| Crystal | System | Theory | Remark | Formation energy relative to 0.25 perovskite CaTiO3 + 0.75 perovskite BaZrO3 [meV per formula unit] |
|---|---|---|---|---|
| 8-formula-unit CaTiO3 perovskite supercell with 6 Ba substituted for Ca and 6 Zr for Ti | one quasi-random cell, stress-free | HSE06 on r2SCAN+rVV10 geometries | not checked against measurements; the perovskite cell's tilts and polarity may come from its cation order | 210.8 |